## CsAcSeTe (R3m)
HSE06+BSE results
lowest direct exciton binding energy: 0.389 eV
excitation energy of the lowest-lying bright excitonic state: 2.632 eV
refractive index at 589 nm including excitonic effects: 2.684

## α-MgCl2 (R-3m)
HSE06+BSE results
lowest direct exciton binding energy: 0.561 eV
excitation energy of the lowest-lying bright excitonic state: 6.471 eV
refractive index at 589 nm including excitonic effects: 1.854
experiment: refractive index 1.675 (at 589 nm)

## AlBN2 (Pmn2_1), (001)-plane biaxial strain: -1.5%, cell clamped out of plane
HSE06+BSE results
lowest direct exciton binding energy: 0.373 eV
refractive index at 589 nm including excitonic effects: 2.183

## TeO2F2 (P4/mmm)
HSE06+BSE results
lowest direct exciton binding energy: 1.456 eV
excitation energy of the lowest-lying bright excitonic state: 2.237 eV